First-principles data

formula  symmetry  system  experimental value  functional  K0 [GPa]
InAlN2  P3m1  cell parameters taken from AlGaN2  -  MACE-MPA-0+D3(BJ) (machine-learned potential)  293
Zn3S2Te  P3m1  -  -  GGA-PBEsol  66
tetragonal rutile SnO2  -  -  bulk modulus 212.31 GPa (rutile, 298 K, adiabatic, Hill average from single-crystal constants, ultrasonic pulse)  GGA-PBEsol  191
Ge4N4SO  Cm  -  -  SevenNet-0+D3(BJ) (machine-learned potential)  64